triclinic Ga2InMg4 in P1 by r2SCAN -> E_form -0.08 eV atom⁻¹
orthorhombic MnGdCsSe3 in Cmcm by r2SCAN+rVV10 -> E_form -1.68 eV atom⁻¹
rhombohedral Pb2AgLiBr6 in R3 by r2SCAN+rVV10 -> E_form -1.03 eV atom⁻¹
tetragonal CeOF in P4/nmm by r2SCAN+U -> E_form -4.18 eV atom⁻¹